Cr + In system (two neutral atoms in free space), lowest electronic state found, relative to the separate atoms by scalar-relativistic PBE0 (remark: not checked against measurements) → energy relative to the separated atoms at R = 1.2 Å 68.77 eV, energy relative to the separated atoms at R = 1.3 Å 45.93 eV, energy relative to the separated atoms at R = 1.4 Å 30.70 eV, energy relative to the separated atoms at R = 1.5 Å 20.59 eV, energy relative to the separated atoms at R = 1.6 Å 13.82 eV, energy relative to the separated atoms at R = 1.8 Å 5.949 eV
Cl + Hf system (two neutral atoms in free space), lowest electronic state found, relative to the separate atoms by scalar-relativistic MP2 (remark: not checked against measurements; lacks spin-orbit coupling, which matters here) → energy relative to the separated atoms at R = 1.6 Å 5.515 eV, energy relative to the separated atoms at R = 1.8 Å -1.253 eV, energy relative to the separated atoms at R = 2 Å -4.064 eV
K + Pt system (two neutral atoms in free space), lowest electronic state found, relative to the separate atoms by scalar-relativistic r²SCAN (remark: not checked against measurements; lacks spin-orbit coupling, which matters here) → energy relative to the separated atoms at R = 1.6 Å 7.070 eV, energy relative to the separated atoms at R = 1.8 Å 1.257 eV, energy relative to the separated atoms at R = 2 Å -0.926 eV, energy relative to the separated atoms at R = 2.2 Å -1.719 eV
an isolated pair of neutral K and Au atoms, lowest electronic state found, relative to the separate atoms by scalar-relativistic PBE0 (remark: not checked against measurements) → energy relative to the separated atoms at R = 1.3 Å 42.49 eV, energy relative to the separated atoms at R = 1.4 Å 27.72 eV, energy relative to the separated atoms at R = 1.5 Å 17.98 eV, energy relative to the separated atoms at R = 1.6 Å 11.52 eV, energy relative to the separated atoms at R = 1.8 Å 4.265 eV, energy relative to the separated atoms at R = 2 Å 0.799 eV
Be + Cu system (two neutral atoms in free space), lowest electronic state found, relative to the separate atoms by scalar-relativistic ωB97M-V (remark: not checked against measurements) → energy relative to the separated atoms at R = 1.4 Å 2.416 eV, energy relative to the separated atoms at R = 1.5 Å 1.041 eV, energy relative to the separated atoms at R = 1.6 Å 0.112 eV, energy relative to the separated atoms at R = 1.8 Å -0.871 eV
Hg + Pb system (two neutral atoms in free space), lowest electronic state found, relative to the separate atoms by scalar-relativistic CCSD(T) (remark: not checked against measurements) → energy relative to the separated atoms at R = 0.9 Å 661.6 eV, energy relative to the separated atoms at R = 1 Å 418.6 eV, energy relative to the separated atoms at R = 1.1 Å 270.9 eV
K + Lu system (two neutral atoms in free space), lowest electronic state found, relative to the separate atoms by scalar-relativistic MP2 (remark: not checked against measurements) → energy relative to the separated atoms at R = 0.45 Å 2508.7 eV, energy relative to the separated atoms at R = 0.5 Å 1786.1 eV, energy relative to the separated atoms at R = 0.6 Å 971.8 eV, energy relative to the separated atoms at R = 0.7 Å 571.3 eV, energy relative to the separated atoms at R = 0.8 Å 346.9 eV, energy relative to the separated atoms at R = 0.9 Å 214.6 eV
Rh + Cd system (two neutral atoms in free space), lowest electronic state found, relative to the separate atoms by scalar-relativistic CCSD(T) (remark: not checked against measurements) → energy relative to the separated atoms at R = 0.9 Å 362.6 eV, energy relative to the separated atoms at R = 1 Å 232.6 eV, energy relative to the separated atoms at R = 1.1 Å 151.9 eV, energy relative to the separated atoms at R = 1.2 Å 99.69 eV, energy relative to the separated atoms at R = 1.3 Å 65.16 eV, energy relative to the separated atoms at R = 1.4 Å 42.71 eV
an isolated pair of neutral He and Rb atoms, lowest electronic state found, relative to the separate atoms by scalar-relativistic ωB97M-V (remark: not checked against measurements) → energy relative to the separated atoms at R = 0.7 Å 76.90 eV, energy relative to the separated atoms at R = 0.8 Å 51.29 eV, energy relative to the separated atoms at R = 0.9 Å 35.80 eV, energy relative to the separated atoms at R = 1 Å 25.66 eV, energy relative to the separated atoms at R = 1.1 Å 18.58 eV, energy relative to the separated atoms at R = 1.2 Å 13.45 eV
H + Ge system (two neutral atoms in free space), lowest electronic state found, relative to the separate atoms by scalar-relativistic ωB97M-V (remark: not checked against measurements) → energy relative to the separated atoms at R = 1.2 Å -1.049 eV, energy relative to the separated atoms at R = 1.3 Å -2.063 eV
Cl + Tl system (two neutral atoms in free space), lowest electronic state found, relative to the separate atoms by scalar-relativistic ωB97M-V (remark: not checked against measurements) → energy relative to the separated atoms at R = 0.7 Å 660.6 eV, energy relative to the separated atoms at R = 0.8 Å 398.6 eV, energy relative to the separated atoms at R = 0.9 Å 246.5 eV
an isolated pair of neutral Cl and Ca atoms, lowest electronic state found, relative to the separate atoms by scalar-relativistic MP2 (remark: not checked against measurements) → energy relative to the separated atoms at R = 1.1 Å 56.96 eV, energy relative to the separated atoms at R = 1.2 Å 39.38 eV, energy relative to the separated atoms at R = 1.3 Å 27.67 eV, energy relative to the separated atoms at R = 1.4 Å 18.53 eV, energy relative to the separated atoms at R = 1.5 Å 11.63 eV, energy relative to the separated atoms at R = 1.6 Å 6.671 eV
Y + In system (two neutral atoms in free space), lowest electronic state found, relative to the separate atoms by scalar-relativistic PBE0 (remark: not checked against measurements) → energy relative to the separated atoms at R = 1.3 Å 68.01 eV, energy relative to the separated atoms at R = 1.4 Å 46.88 eV, energy relative to the separated atoms at R = 1.5 Å 32.29 eV, energy relative to the separated atoms at R = 1.6 Å 22.27 eV, energy relative to the separated atoms at R = 1.8 Å 10.56 eV, energy relative to the separated atoms at R = 2 Å 4.645 eV
an isolated pair of neutral N and In atoms, lowest electronic state found, relative to the separate atoms by scalar-relativistic PBE0 (remark: not checked against measurements) → energy relative to the separated atoms at R = 0.45 Å 964.8 eV, energy relative to the separated atoms at R = 0.5 Å 714.3 eV, energy relative to the separated atoms at R = 0.6 Å 395.8 eV, energy relative to the separated atoms at R = 0.7 Å 227.5 eV, energy relative to the separated atoms at R = 0.8 Å 136.2 eV, energy relative to the separated atoms at R = 0.9 Å 83.83 eV
C + Hf system (two neutral atoms in free space), lowest electronic state found, relative to the separate atoms by scalar-relativistic LDA (remark: not checked against measurements) → energy relative to the separated atoms at R = 0.5 Å 652.3 eV, energy relative to the separated atoms at R = 0.6 Å 361.4 eV, energy relative to the separated atoms at R = 0.7 Å 205.8 eV
Tc + Hg system (two neutral atoms in free space), lowest electronic state found, relative to the separate atoms by scalar-relativistic LDA (remark: not checked against measurements) → energy relative to the separated atoms at R = 0.4 Å 7797.4 eV, energy relative to the separated atoms at R = 0.45 Å 5429.5 eV, energy relative to the separated atoms at R = 0.5 Å 3874.2 eV, energy relative to the separated atoms at R = 0.6 Å 2125.6 eV, energy relative to the separated atoms at R = 0.7 Å 1232.5 eV, energy relative to the separated atoms at R = 0.8 Å 726.2 eV
Ne + Zn system (two neutral atoms in free space), lowest electronic state found, relative to the separate atoms by scalar-relativistic PBE0 (remark: not checked against measurements) → energy relative to the separated atoms at R = 0.45 Å 806.6 eV, energy relative to the separated atoms at R = 0.5 Å 590.0 eV, energy relative to the separated atoms at R = 0.6 Å 336.6 eV, energy relative to the separated atoms at R = 0.7 Å 204.6 eV, energy relative to the separated atoms at R = 0.8 Å 128.4 eV, energy relative to the separated atoms at R = 0.9 Å 78.87 eV
Se + Xe system (two neutral atoms in free space), lowest electronic state found, relative to the separate atoms by scalar-relativistic PBE0 (remark: not checked against measurements) → energy relative to the separated atoms at R = 3.5 Å 0.008 eV
Li + W system (two neutral atoms in free space), lowest electronic state found, relative to the separate atoms by scalar-relativistic PBE0 (remark: not checked against measurements) → energy relative to the separated atoms at R = 0.4 Å 696.7 eV, energy relative to the separated atoms at R = 0.45 Å 499.9 eV, energy relative to the separated atoms at R = 0.5 Å 365.4 eV, energy relative to the separated atoms at R = 0.6 Å 206.0 eV
S + Lu system (two neutral atoms in free space), lowest electronic state found, relative to the separate atoms by scalar-relativistic ωB97M-V (remark: not checked against measurements) → energy relative to the separated atoms at R = 0.6 Å 858.0 eV, energy relative to the separated atoms at R = 0.7 Å 502.4 eV, energy relative to the separated atoms at R = 0.8 Å 310.5 eV, energy relative to the separated atoms at R = 0.9 Å 194.8 eV, energy relative to the separated atoms at R = 1 Å 122.3 eV, energy relative to the separated atoms at R = 1.1 Å 77.55 eV
Ru + Ir system (two neutral atoms in free space), lowest electronic state found, relative to the separate atoms by scalar-relativistic LDA (remark: not checked against measurements) → energy relative to the separated atoms at R = 0.4 Å 7653.1 eV, energy relative to the separated atoms at R = 0.45 Å 5306.3 eV, energy relative to the separated atoms at R = 0.5 Å 3757.2 eV, energy relative to the separated atoms at R = 0.6 Å 2031.6 eV, energy relative to the separated atoms at R = 0.7 Å 1164.5 eV, energy relative to the separated atoms at R = 0.8 Å 676.4 eV
an isolated pair of neutral F and I atoms, lowest electronic state found, relative to the separate atoms by scalar-relativistic CCSD(T) (remark: not checked against measurements) → energy relative to the separated atoms at R = 1.1 Å 43.52 eV, energy relative to the separated atoms at R = 1.2 Å 24.17 eV, energy relative to the separated atoms at R = 1.3 Å 12.49 eV, energy relative to the separated atoms at R = 1.4 Å 5.503 eV, energy relative to the separated atoms at R = 1.5 Å 1.389 eV, energy relative to the separated atoms at R = 1.6 Å -0.958 eV
Be + Ru system (two neutral atoms in free space), lowest electronic state found, relative to the separate atoms by scalar-relativistic Hartree-Fock (remark: not checked against measurements) → energy relative to the separated atoms at R = 0.9 Å 50.21 eV, energy relative to the separated atoms at R = 1 Å 31.47 eV, energy relative to the separated atoms at R = 1.1 Å 19.80 eV, energy relative to the separated atoms at R = 1.2 Å 12.81 eV, energy relative to the separated atoms at R = 1.3 Å 8.191 eV, energy relative to the separated atoms at R = 1.4 Å 5.086 eV
pair of neutral As atoms in vacuum, lowest electronic state found, relative to the separate atoms by scalar-relativistic r²SCAN (remark: not checked against measurements) → energy relative to the separated atoms at R = 0.25 Å 11020.8 eV, energy relative to the separated atoms at R = 0.3 Å 7180.8 eV, energy relative to the separated atoms at R = 0.35 Å 4758.6 eV, energy relative to the separated atoms at R = 0.4 Å 3308.1 eV, energy relative to the separated atoms at R = 0.45 Å 2373.5 eV, energy relative to the separated atoms at R = 0.5 Å 1725.9 eV
Ti + Fe system (two neutral atoms in free space), lowest electronic state found, relative to the separate atoms by scalar-relativistic Hartree-Fock (remark: not checked against measurements) → energy relative to the separated atoms at R = 0.2 Å 10657.7 eV, energy relative to the separated atoms at R = 0.25 Å 6539.3 eV, energy relative to the separated atoms at R = 0.3 Å 4183.5 eV, energy relative to the separated atoms at R = 0.35 Å 2806.2 eV, energy relative to the separated atoms at R = 0.4 Å 1971.7 eV, energy relative to the separated atoms at R = 0.45 Å 1440.1 eV
an isolated pair of neutral H and Mn atoms, lowest electronic state found, relative to the separate atoms by scalar-relativistic MP2 (remark: not checked against measurements) → energy relative to the separated atoms at R = 0.05 Å 5047.6 eV, energy relative to the separated atoms at R = 0.07 Å 3203.7 eV, energy relative to the separated atoms at R = 0.1 Å 1902.6 eV, energy relative to the separated atoms at R = 0.125 Å 1346.1 eV, energy relative to the separated atoms at R = 0.15 Å 1002.6 eV, energy relative to the separated atoms at R = 0.2 Å 608.8 eV
Sc + Y system (two neutral atoms in free space), lowest electronic state found, relative to the separate atoms by scalar-relativistic PBE0 (remark: not checked against measurements) → energy relative to the separated atoms at R = 2 Å 0.747 eV, energy relative to the separated atoms at R = 2.2 Å -0.160 eV, energy relative to the separated atoms at R = 2.4 Å -0.644 eV
Be + Sc system (two neutral atoms in free space), lowest electronic state found, relative to the separate atoms by scalar-relativistic CCSD(T) (remark: not checked against measurements) → energy relative to the separated atoms at R = 0.7 Å 96.95 eV, energy relative to the separated atoms at R = 0.8 Å 61.06 eV, energy relative to the separated atoms at R = 0.9 Å 38.32 eV, energy relative to the separated atoms at R = 1 Å 24.42 eV, energy relative to the separated atoms at R = 1.1 Å 16.10 eV, energy relative to the separated atoms at R = 1.2 Å 11.18 eV
F + Zr system (two neutral atoms in free space), lowest electronic state found, relative to the separate atoms by scalar-relativistic Hartree-Fock (remark: not checked against measurements) → energy relative to the separated atoms at R = 1 Å 47.58 eV, energy relative to the separated atoms at R = 1.1 Å 28.21 eV, energy relative to the separated atoms at R = 1.2 Å 15.94 eV, energy relative to the separated atoms at R = 1.3 Å 7.855 eV, energy relative to the separated atoms at R = 1.4 Å 2.578 eV, energy relative to the separated atoms at R = 1.5 Å -0.766 eV
Fe + W system (two neutral atoms in free space), lowest electronic state found, relative to the separate atoms by scalar-relativistic MP2 (remark: not checked against measurements) → energy relative to the separated atoms at R = 0.9 Å 209.7 eV
O + I system (two neutral atoms in free space), lowest electronic state found, relative to the separate atoms by scalar-relativistic r²SCAN (remark: not checked against measurements) → energy relative to the separated atoms at R = 1.1 Å 41.06 eV, energy relative to the separated atoms at R = 1.2 Å 22.68 eV, energy relative to the separated atoms at R = 1.3 Å 11.49 eV, energy relative to the separated atoms at R = 1.4 Å 4.831 eV, energy relative to the separated atoms at R = 1.5 Å 0.977 eV, energy relative to the separated atoms at R = 1.6 Å -1.154 eV
F + As system (two neutral atoms in free space), lowest electronic state found, relative to the separate atoms by scalar-relativistic CCSD(T) (remark: not checked against measurements; less sure, as one determinant describes the pair poorly) → energy relative to the separated atoms at R = 0.25 Å 3656.6 eV